Crystal	Case	Method	Remark	Result
a-In-Ga-O (cation ratio In:Ga = 1:5)	O atom (bonded to 3 Ga; 3.14 Å from the defect) at interstitial H (charge -1; as a hydroxyl; nearest metals Ga at 2.4 Å, Ga at 2.7 Å, In at 2.7 Å, Ga at 2.8 Å and In at 3.2 Å)	LAK on r2SCAN geometries	such values missed their lab check; a learned potential made the glass; it may ionize in a larger cell; metals trap two of the electrons, and in HSE06 such forms are almost never as stable as charge +1	¹⁷O NMR quadrupolar coupling parameter C_Q 3.97 MHz
amorphous indium gallium zinc oxide with an atomic ratio of In:Ga:Zn = 1:3:6	O atom (bonded to 1 In, 1 Ga and 2 Zn; 2.40 Å from the defect) at interstitial H (charge -1; as a hydroxyl; nearest metals Zn at 2.4 Å, In at 2.6 Å, Ga at 2.6 Å, Ga at 2.6 Å and Zn at 2.7 Å)	r2SCAN meta-GGA	such values missed their lab check; a learned potential made the glass; metals trap two of the electrons, and in HSE06 such forms are almost never as stable as charge +1	¹⁷O NMR quadrupolar coupling parameter C_Q 2.40 MHz; EFG tensor asymmetry 0.80
a-In-Zn-O (cation ratio In:Zn = 1:5)	O atom (bonded to 1 In and 3 Zn; to 4 Zn without the defect; 2.21 Å from the defect) at an O vacancy (charge +2; the missing O was bonded to 4 Zn; nearest metals Zn at 2.2 Å, Zn at 2.2 Å, Zn at 2.3 Å, Zn at 2.6 Å and In at 2.9 Å)	LAK on r2SCAN geometries	such values missed their lab check; a learned potential made the glass; the sign means little, as η is near 1	¹⁷O NMR quadrupolar coupling parameter C_Q 1.72 MHz
amorphous In-Ga-Zn oxide (In:Ga:Zn = 3:1:2)	O atom (bonded to 3 In; 2.61 Å from the defect) at an O vacancy with one H 2.3 Å away (charge -1; as H on metal; the missing O was bonded to 3 In and 1 Ga; the metals nearest to the vacant site are Ga at 1.8 Å, In at 2.1 Å, In at 2.3 Å, In at 2.7 Å and Zn at 3.0 Å)	LAK on r2SCAN geometries	such values missed their lab check; a learned potential made the glass; the structure isn't a minimum in HSE06; it may ionize in a larger cell; metals trap two of the electrons, and in HSE06 such forms are almost never as stable as charge +1	¹⁷O NMR quadrupolar coupling parameter C_Q 3.57 MHz
amorphous indium gallium zinc oxide with an atomic ratio of In:Ga:Zn = 1:1:4	O atom (bonded to 2 In and 2 Zn; 3.24 Å from the defect) at an O vacancy holding one H (charge +1; as H on metal; the missing O was bonded to 2 In and 2 Zn; nearest metals In at 1.9 Å, Zn at 2.0 Å, Zn at 2.2 Å, In at 3.0 Å and Ga at 3.0 Å)	r2SCAN meta-GGA	such values missed their lab check; a learned potential made the glass	¹⁷O NMR quadrupolar coupling parameter C_Q -2.36 MHz; EFG tensor asymmetry 0.17
a-Ga-Zn-O (cation ratio Ga:Zn = 2:1)	O atom (bonded to 3 Ga; 3.15 Å from the defect) at interstitial H (charge -1; as H on metal; nearest metals Ga at 1.5 Å, Zn at 2.2 Å, Ga at 2.7 Å, Ga at 3.2 Å and Zn at 3.7 Å)	HSE06 on r2SCAN geometries	such values missed their lab check; a learned potential made the glass; usually not the lowest form at this charge	¹⁷O NMR quadrupolar coupling parameter C_Q 6.10 MHz
amorphous Ga-Zn oxide (Ga:Zn = 1:5)	O atom (bonded to 1 Ga and 3 Zn; 2.82 Å from the defect) at an O vacancy (charge +2; the missing O was bonded to 1 Ga and 2 Zn; nearest metals Zn at 2.0 Å, Zn at 2.7 Å, Ga at 2.7 Å, Zn at 2.8 Å and Zn at 3.0 Å)	LAK on r2SCAN geometries	such values missed their lab check; a learned potential made the glass; includes a lasting rearrangement of the glass	¹⁷O NMR quadrupolar coupling parameter C_Q -3.28 MHz
amorphous Ga-Zn oxide (Ga:Zn = 1:1)	O atom (bonded to 1 Ga and 2 Zn; 3.13 Å from the defect) at interstitial H (charge -1; as H on metal; nearest metals Zn at 1.7 Å, Zn at 1.7 Å, Ga at 2.6 Å, Ga at 3.0 Å and Zn at 3.4 Å)	LAK on r2SCAN geometries	such values missed their lab check; a learned potential made the glass; the structure isn't a minimum in HSE06; usually not the lowest form at this charge	¹⁷O NMR quadrupolar coupling parameter C_Q 4.11 MHz
amorphous Ga2O3	O atom (bonded to 3 Ga; 3.50 Å from the defect) at interstitial H (charge -1; as a hydroxyl; nearest metals Ga at 2.5 Å, Ga at 2.6 Å, Ga at 3.1 Å, Ga at 3.1 Å and Ga at 3.2 Å)	r2SCAN meta-GGA	such values missed their lab check; a learned potential made the glass; metals trap two of the electrons; includes a lasting rearrangement of the glass	¹⁷O NMR quadrupolar coupling parameter C_Q 5.34 MHz; EFG tensor asymmetry 0.35
a-In-Zn-O (cation ratio In:Zn = 5:1)	O atom (bonded to 3 In and 1 Zn; 3.64 Å from the defect) at an O vacancy holding one H (charge +1; as H on metal; the missing O was bonded to 3 In; nearest metals In at 2.0 Å, In at 2.3 Å, In at 2.3 Å, Zn at 3.0 Å and In at 3.4 Å)	LAK on r2SCAN geometries	such values missed their lab check; a learned potential made the glass	¹⁷O NMR quadrupolar coupling parameter C_Q 2.34 MHz
a-Ga-Zn-O (cation ratio Ga:Zn = 5:1)	O atom (bonded to 3 Ga; 3.74 Å from the defect) at an O vacancy with two H 2.7 and 4.2 Å away (charge +2; as one H on metal and a hydroxyl; the missing O was bonded to 3 Ga; the metals nearest to the vacant site are Ga at 2.0 Å, Ga at 2.1 Å, Ga at 2.4 Å, Ga at 2.8 Å and Ga at 3.4 Å)	r2SCAN meta-GGA	such values missed their lab check; a learned potential made the glass	¹⁷O NMR quadrupolar coupling parameter C_Q 6.41 MHz; EFG tensor asymmetry 0.09
amorphous indium gallium zinc oxide with an atomic ratio of In:Ga:Zn = 10:1:1	O atom (bonded to 3 In; 2.71 Å from the defect) at an O vacancy (charge 0; the missing O was bonded to 4 In; nearest metals In at 1.5 Å, In at 1.9 Å, In at 2.4 Å, In at 2.6 Å and In at 3.7 Å)	r2SCAN meta-GGA	such values missed their lab check; a learned potential made the glass; includes a lasting rearrangement of the glass	¹⁷O NMR quadrupolar coupling parameter C_Q 4.39 MHz; EFG tensor asymmetry 0.54
amorphous indium gallium zinc oxide with an atomic ratio of In:Ga:Zn = 2:3:1	O atom (bonded to 2 In, 1 Ga and 1 Zn; 3.06 Å from the defect) at an O vacancy with one H 2.9 Å away (charge -1; as H on metal; the missing O was bonded to 2 In and 2 Ga; the metals nearest to the vacant site are Zn at 0.9 Å, In at 2.2 Å, In at 2.4 Å, Ga at 2.6 Å and Zn at 3.4 Å)	LAK on r2SCAN geometries	such values missed their lab check; a learned potential made the glass; metals trap two of the electrons, and in HSE06 such forms are almost never as stable as charge +1	¹⁷O NMR quadrupolar coupling parameter C_Q 2.75 MHz
amorphous indium gallium zinc oxide with an atomic ratio of In:Ga:Zn = 2:1:3	O atom (bonded to 2 In and 2 Zn; 3.18 Å from the defect) at an O vacancy holding one H (charge +1; as H on metal; the missing O was bonded to 3 In and 1 Zn; nearest metals In at 2.0 Å, In at 2.1 Å, Zn at 2.5 Å, In at 2.6 Å and Zn at 3.2 Å)	LAK on r2SCAN geometries	such values missed their lab check; a learned potential made the glass	¹⁷O NMR quadrupolar coupling parameter C_Q -3.16 MHz
a-In-Ga-O (cation ratio In:Ga = 2:1)	O atom (neighbours Ga at 1.91 Å (which has 5 O), In at 2.04 Å (5 O), In at 2.07 Å (5 O); 3.92 Å from the defect) at an O vacancy (charge +2; the missing O was bonded to 3 In and 1 Ga; nearest metals Ga at 1.8 Å, In at 2.1 Å, In at 2.1 Å, In at 2.6 Å and Ga at 3.8 Å)	r2SCAN meta-GGA	such values missed their lab check; a learned potential made the glass; includes a lasting rearrangement of the glass	¹⁷O NMR quadrupolar coupling parameter C_Q 5.09 MHz; EFG tensor asymmetry 0.75
a-In-Zn-O (cation ratio In:Zn = 2:1)	O atom (bonded to 2 In and 1 Zn; to 3 In and 1 Zn without the defect; 3.10 Å from the defect) at an O vacancy (charge +2; the missing O was bonded to 3 In; nearest metals In at 2.3 Å, In at 2.7 Å, In at 2.8 Å, Zn at 2.9 Å and Zn at 3.0 Å)	HSE06 on r2SCAN geometries	such values missed their lab check; a learned potential made the glass; includes a lasting rearrangement of the glass	¹⁷O NMR quadrupolar coupling parameter C_Q 4.14 MHz
a-Ga-Zn-O (cation ratio Ga:Zn = 1:2)	O atom (bonded to 1 Ga and 3 Zn; 3.93 Å from the defect) at interstitial H (charge -1; as H on metal; nearest metals Zn at 1.6 Å, Zn at 1.6 Å, Ga at 3.0 Å, Zn at 3.5 Å and Zn at 3.6 Å)	HSE06 on r2SCAN geometries	such values missed their lab check; a learned potential made the glass; usually not the lowest form at this charge; includes a lasting rearrangement of the glass	¹⁷O NMR quadrupolar coupling parameter C_Q -1.78 MHz
amorphous In-Ga-Zn oxide (In:Ga:Zn = 5:1:3)	O atom (bonded to 2 In and 1 Ga; 2.85 Å from the defect) at interstitial H (charge -1; as H on metal; nearest metals In at 2.0 Å, In at 2.0 Å, Zn at 2.6 Å, Zn at 3.0 Å and Ga at 3.2 Å)	HSE06 on r2SCAN geometries	such values missed their lab check; a learned potential made the glass; usually not the lowest form at this charge; the sign means little, as η is near 1	¹⁷O NMR quadrupolar coupling parameter C_Q 3.15 MHz
amorphous indium gallium zinc oxide with an atomic ratio of In:Ga:Zn = 1:2:1	O atom (bonded to 2 In and 2 Ga; 3.10 Å from the defect) at interstitial H (charge +1; as a hydroxyl; nearest metals Ga at 2.3 Å, In at 2.6 Å, Ga at 2.8 Å, Ga at 2.8 Å and Ga at 2.9 Å)	HSE06 on r2SCAN geometries	such values missed their lab check; a learned potential made the glass; the sign means little, as η is near 1	¹⁷O NMR quadrupolar coupling parameter C_Q -3.57 MHz
amorphous indium gallium zinc oxide with an atomic ratio of In:Ga:Zn = 2:1:1	O atom (bonded to 2 In and 2 Zn; 2.90 Å from the defect) at an O vacancy (charge 0; the missing O was bonded to 2 In, 1 Ga and 1 Zn; nearest metals Ga at 2.2 Å, Zn at 2.2 Å, In at 2.3 Å, In at 2.6 Å and In at 3.0 Å)	HSE06 on r2SCAN geometries	such values missed their lab check; a learned potential made the glass; includes a lasting rearrangement of the glass	¹⁷O NMR quadrupolar coupling parameter C_Q -1.34 MHz
amorphous In-Zn oxide (In:Zn = 1:3)	O atom (bonded to 2 In and 2 Zn at 1.98 to 2.22 Å), defect-free, quenched sample 5	HSE06 on r2SCAN geometries	such values missed their lab check; a learned potential made the glass	¹⁷O NMR quadrupolar coupling parameter C_Q -1.76 MHz
InGaZnO4 in a low-density amorphous state at 5.24 g/cm³	O atom (bonded to 1 In and 2 Ga; 2.92 Å from the defect) at an O vacancy with one H 2.1 Å away (charge -1; as H on metal; the missing O was bonded to 2 Ga and 1 Zn; the metals nearest to the vacant site are Ga at 1.4 Å, Ga at 1.4 Å, Zn at 1.9 Å, Ga at 3.8 Å and In at 3.8 Å)	LAK on r2SCAN geometries	such values missed their lab check; a learned potential made the glass; metals trap two of the electrons, and in HSE06 such forms are almost never as stable as charge +1	¹⁷O NMR quadrupolar coupling parameter C_Q 5.44 MHz
amorphous indium gallium zinc oxide with an atomic ratio of In:Ga:Zn = 3:1:1	O atom (bonded to 1 In and 2 Ga at 1.82 to 2.30 Å), defect-free, melt-quenched sample 6	r2SCAN meta-GGA	such values missed their lab check; a learned potential made the glass	¹⁷O NMR quadrupolar coupling parameter C_Q 5.22 MHz; EFG tensor asymmetry 0.65
amorphous In-Ga-Zn oxide (In:Ga:Zn = 3:2:1)	O atom (bonded to 1 In, 1 Ga and 1 Zn at 1.83 to 2.15 Å), defect-free, quenched sample 3	HSE06 on r2SCAN geometries	such values missed their lab check; a learned potential made the glass	¹⁷O NMR quadrupolar coupling parameter C_Q 4.89 MHz